DFT results

## BiCu₃Se₄ (Pmn2₁, orthorhombic), Zn_Cu center (site 1 of 2), 1 out of 12
DFT-LDA results
DOS within ~0.4 eV of EF: 0.598 states/eV per atom

## Ti3GaAl2, (100) film, about 8 Å thick ({112} on the underlying tetragonal axes), with Sn for the outermost Al
r2SCAN meta-GGA results
DOS within ~0.2 eV of EF: 0.816 states/eV per atom

## Sn₂ZrS₂Se₄ (C2/m, monoclinic), two-dimensional structure, 1L
HSE06+D3 results
remark: doubtful: differences from other cells or methods may come from unequal k-meshes, smearings or other settings
calculated electronic band gap: 1.1 eV

## TiMo3W2PtAl (Pm)
DFT (PBEsol) results
B0: 252 GPa